Calculated properties

CdAs (F-43m, no. 216) was studied in DFT-PBE, where its calculated density equals 5.428 g/cm³, its ⟨d<sub>NN</sub>⟩ equals 2.650 Å, its cell length a equals 6.120 Å and its d<sub>min</sub>(Cd–any atom) equals 2.650 Å. In the lab, CdAs (orthorhombic, Pbca) shows a density of 6.63 g/cm³.
W<sub>3</sub>Ni<sub>2</sub>Al<sub>4</sub> (C222, no. 21) was studied in DFT-PBE, where its density of states N(E) averaged over approximately E<sub>F</sub> ± 0.2 eV equals 0.740 states/eV per atom.